First-principles data

Crystal, Case, Functional, Shortest adsorbate-to-substrate Ti–Al bond distance [angstrom], Shortest adsorbate-to-substrate Cl–Al bond distance [angstrom], Longest Ti-Cl bond length in the adsorbate [angstrom]
TiCl4 adsorbed on Al-terminated γ-TiAl(110) precovered with 17.5 Al per nm², 1.37 nm² cell, rev-vdW-DF2, 2.63, 2.36, 2.50